With r2SCAN+rVV10, we obtain for HgCdZn2Te4 [I-4] a density of 6.36 g/cm³, an energy above competing phases of 4 meV/atom and a cohesive energy of 2.36 eV/atom. Calculations on Ba26MgO27 [Fm-3m] with r2SCAN0 yield a density of 6.01 g/cm³ and an energy above competing phases of 49 meV/atom. With r2SCAN, we obtain for Nb3Pb2N [I4/mmm] a density of 9.46 g/cm³, a cohesive energy of 5.28 eV/atom and a states at Fermi level of 0.494 per eV per atom. With r2SCAN, we obtain for Er2RhB6 [Pbam] a density of 8.85 g/cm³, an energy above competing phases of -21 meV/atom and a states at Fermi level of 0.33 per eV per atom. Calculations on AgBi2Te4 [R-3m] with r2SCAN+rVV10 yield a density of 7.88 g/cm³, an energy above competing phases of 41 meV/atom, a cohesive energy of 2.76 eV/atom and a states at Fermi level of 0.72 per eV per atom. With r2SCAN, we obtain for NaMn7Ir6As [P4/nmm] a density of 12.32 g/cm³, an energy above competing phases of 67 meV/atom, a cohesive energy of 5.07 eV/atom and a states at Fermi level of 0.45 per eV per atom. Calculations on Na3VSe4 [P-42_1c] with r2SCAN+rVV10 yield a density of 3.73 g/cm³, an energy above competing phases of -9 meV/atom and a cohesive energy of 3.47 eV/atom. Calculations on Cu6TeS2 [Fd-3m] with r2SCAN+rVV10 yield a density of 6.57 g/cm³, an energy above competing phases of 153 meV/atom and a cohesive energy of 3.73 eV/atom.